With PBEsol, we obtain for the solute Al on the (111) surface of Rh (space group Fm-3m) (unreconstructed, with the B step (close-packed, with a triangular microfacet), on the vicinal (332) surface with terraces 12.3 Å wide, one Al per 8.0 Å of step, with Al as an adatom on the terrace, in an fcc hollow) a vertical distance above the unrelaxed terrace plane of 1.81 Å and a minimum Al-Rh distance of 2.42 Å. Calculations on the platinum impurity atom on the (111) facet of Cu (space group Fm-3m) (unreconstructed stepped (332) surface, 11.7 Å wide terraces, close-packed B steps with triangular microfacets, one first-layer Cu at the terrace center replaced by Pt every 7.6 Å parallel to the step) with PBEsol yield a vertical distance above the unrelaxed terrace plane of 0.00 Å and a minimum Pt-Cu distance of 2.54 Å. With PBEsol, we obtain for the solute Mg on the (110) surface of Mo (space group Im-3m) (unreconstructed, with the step along [1-11], on the vicinal (5 4 -1) surface with terraces 11.5 Å wide, one Mg per 8.1 Å of step, with Mg as an adatom on the terrace) a vertical distance above the unrelaxed terrace plane of 2.16 Å and a minimum Mg-Mo distance of 2.77 Å. With PBEsol, we obtain for the silver impurity atom on the (111) facet of Al (space group Fm-3m) (unreconstructed stepped (332) surface, 13.1 Å wide terraces, close-packed B steps with triangular microfacets, one first-layer Al at the terrace center replaced by Ag every 8.5 Å parallel to the step) a vertical distance above the unrelaxed terrace plane of 0.01 Å and a minimum Ag-Al distance of 2.79 Å. Calculations on adsorbed atomic Cl on the (111) surface of Co (space group Fm-3m) (unreconstructed, with the B step (close-packed, with a triangular microfacet), on the vicinal (332) surface with terraces 11.3 Å wide, one Cl per 7.3 Å of step, with Cl in the terrace's middle, in an hcp hollow, bonded to 3 Co of the terrace) with PBEsol yield a vertical distance above the unrelaxed terrace plane of 1.77 Å and a minimum Cl-Co distance of 2.28 Å.